First-principles data

When a neutral missing Ta atom in ordered LiTa0.5Nb0.5O3 (space group R3) (40 atoms/cell) is calculated with PBE, the net spin moment of the cell is 5 μB and the largest spin moment on one atom is 1.000 μB.
We ran LDA on the (110) surface of CaAu2Cd (space group Fm-3m) (9.7 Å slab) (remark: doubtful) and found that its density of states within about 0.2 eV of the Fermi level is 0.487 states/eV per atom.
We ran MACE-MPA-0 (machine-learned potential) on Au substituting for Co in fluorite-type CoSi2 (space group Fm-3m) (1 in 8) and found that its substitution energy is 2.4 eV.
In the lab, In2O3 (Ia-3) shows an ionisation energy of 8.15 eV. We ran PBE0@PBE on the (0001) surface of corundum-type In2O3 (space group R-3c) (4.9 Å slab) and found that its ionization energy is 7.2 eV.
We ran MACE-MPA-0 (machine-learned potential) on Mg2PtAg (space group P4/mmm) and found that its volume is 17 Å³ per atom.
When the (100) surface of ordered Ge0.25Si0.75 (space group Fmm2) (H-passivated thin film, t = 5.8 Å) is calculated with LDA, the ionization energy is 5.0 eV.
We ran LDA on the (001) surface of baddeleyite-type NbNO (space group P21/c) (5.1 Å film) and found that its ionization energy is 7.1 eV.
Experiment gives ZrO2 (phase not stated) a mean surface energy of 0.6 J/m². When the (010) surface of ZrO2 (space group Pnma) (3.4 Å slab) is calculated with rigid-ion Morse (force field), the surface energy is 1.8 J/m².